compound & symmetry & case & theory & r$_{min}$(Bi–In), charge state q = 0 [angstrom] & off-centre displacement of the Bi atom at charge 0 [angstrom] \\
\hline
In$_{4}$AsP$_{3}$ & #215 & bismuth-on-phosphorus substitution, ordered alloy & r²SCAN+rVV10 & 2.81 & 0.00 \\